DFT results

formula & case & method & remark & piezoelectric coupling coefficient k$_{t}$^2 [%] \\
\hline
Ge-doped wurtzite GaN with Ge on 6.25% of cation sites and charge-compensating vacancies on 2.08% of cation sites & fully relaxed, single Ga$_{44}$Ge$_{3}$N$_{48}$ SQS & DFT (LDA) & not checked against measurements & 1.8 \\
wurtzite GaN co-doped with Ca (12.5% of cation sites) and Sn (12.5% of cation sites) & fully relaxed, single Ga$_{36}$Ca$_{6}$Sn$_{6}$N$_{48}$ SQS & DFT-PBEsol & not checked against measurements; the gap is narrow, which makes responses unsure & 3.5 \\
wurtzite Zn0.67Mg0.33O with Hf on 4.17% of the cation sites and compensating vacancies on 4.17% of the cation sites & stress-free, one quasi-random Zn28Mg16Hf2O48 cell & DFT-PBEsol & not checked against measurements & 16.7 \\
wurtzite GaN with Gd on 8.33% of the cation sites & (0001) film at -1% biaxial strain, one quasi-random Ga44Gd4N48 cell & DFT (r2SCAN) & not checked against measurements & 1.8 \\